First-principles data

With transition-state theory on rev-vdW-DF2//r2SCAN+rVV10, we obtain for the reaction O-SiH2(NHtBu)* + NH3 → O-SiH(NH2)(NHtBu)* + H2 (co-reactant's ligand exchange; following O-H* + SiH2(NHtBu)2 → O-SiH2(NHtBu)* + tBuNH2; the grafted Si is bonded to one O of the surface) on α-cristobalite SiO₂(101) at a hydroxyl coverage of 4.9 nm⁻² (one OH per silanol Si) (computational cell spanning 1.63 nm^2) (remark: r2SCAN+rVV10 missed its lab check on barriers; a higher saddle may lie on the way) a lg(k/s⁻¹) for passage over the barrier from the adsorbed state at 300 °C of -1.2 and a lg(k/s⁻¹) for passage over the barrier from the adsorbed state at 400 °C of 0.6.